Simulation summary

When FeGa (#166) is calculated with DFT (r2SCAN), the mean interband ε2 from 800 to 2500 nm is 44.
We ran DFT (r2SCAN) on SrRh (#63) and found that its mean interband ε2 from 800 to 2500 nm is 12.